The neutral V<sub>Ge</sub> defect (5-fold site) in Zn<sub>4</sub>AgCa<sub>2</sub>Ge<sub>3</sub> (space group P-4m2, no. 115) (supercell of 30 atoms) was studied in HSE06, where its electronic DOS in a window of about ±0.4 eV centered on the Fermi energy equals 0.202 states/eV per atom.

Within LDA, the neutral V<sub>Ga</sub> defect (next to 10 Ga and 2 Mg) in Ga<sub>5</sub>Mg (space group R32, no. 155) (supercell of 24 atoms) is found to have an electronic DOS in a window of about ±0.4 eV centered on the Fermi energy of 0.380 states/eV per atom.

The La<sub>Ba</sub> defect in Cu<sub>2</sub>Pt<sub>3</sub>Ba (space group P6/mmm, no. 191) (sublattice concentration 1/6) was studied in r2SCAN+SOC, where its electronic DOS in a window of about ±0.4 eV centered on the Fermi energy equals 0.460 states/eV per atom.

Within r2SCAN+SOC, a neutral C interstitial in Zr8CO3 (space group C2/m) (36-atom cell) is found to have an electronic DOS in a window of about ±0.4 eV centered on the Fermi energy of 0.480 states/eV per atom.

Zr2CoNi2PdGe3 (space group Amm2) was studied in r2SCAN, where its electronic DOS in a window of about ±0.4 eV centered on the Fermi energy equals 0.621 states/eV per atom.

Within r2SCAN, Zr<sub>2</sub>Si<sub>2</sub>TeSe (space group P4mm, no. 99) (remark: doubtful) is found to have an electronic DOS in a window of about ±0.4 eV centered on the Fermi energy of 0.179 states/eV per atom.

Ga<sub>3</sub>Pd<sub>2</sub>Sr (space group P6/mmm, no. 191) was studied in GAM, where its electronic DOS in a window of about ±0.4 eV centered on the Fermi energy equals 0.489 states/eV per atom.

The neutral Y<sub>i</sub> defect in Al<sub>2</sub>Cu<sub>3</sub>Y (space group P6/mmm, no. 191) (supercell of 54 atoms) was studied in rMS-RPBEl, where its electronic DOS in a window of about ±0.4 eV centered on the Fermi energy equals 0.451 states/eV per atom.